Computed values

In1 Pd3 Sn2 (P6₃/mmc) | DFT-r2SCAN (remark: doubtful) | relative energy vs. the P6/mmm ordering with 60% heteroatomic pairs 58.12 meV atom⁻¹